monoclinic Ba$_{6}$Pd$_{2}$I$_{3}$Br in C2/m by r2SCAN+rVV10 => average Ba Bader charge 1.22 e, average Pd Bader charge -1.88 e, average I Bader charge -0.88 e, average Br Bader charge -0.90 e
MnSe2O5 in C2/c by r2SCAN+U => m$_{e}$* 6.40 m_e
orthorhombic LaY$_{2}$Ga$_{4}$ in Immm by DFT (r2SCAN) => modulus of rigidity 53.2 GPa, Young modulus 128 GPa, Poisson's ratio σ 0.21, density 5.90 g/cm3, bulk modulus 72.1 GPa, universal elastic anisotropy index 0.13
hexagonal LaYAl$_{6}$ in P-6m2 by DFT (r2SCAN) => K$_{0}$ 69 GPa